Computed values

According to DFT (r2SCAN), TiTa in P21/m has a relative change in magnetic moment per unit volumetric strain, (dM/M)/(dV/V) of 20.9 and a bulk modulus (K) of 145 GPa. At the hybrid DFT (HSE06) level, monoclinic C10H8CdCl2N2 in C2/c shows a calculated electronic band gap of 3.7 eV. At the DFT (r2SCAN) level, TiCoZnAl in F-43m shows a real permittivity ε′ at 633 nm of 6.4 and an imaginary part of the dielectric constant at a wavelength of 633 nm of 22. According to DFT (r2SCAN), MgRhSn4 in I4/mcm has a Rh 4d PDOS at EF (states/eV/Rh atom) of 0.67, a Sn 5s PDOS at EF (states/eV/Sn atom) of 0.14 and a Sn 5p PDOS at EF (states/eV/Sn atom) of 0.30.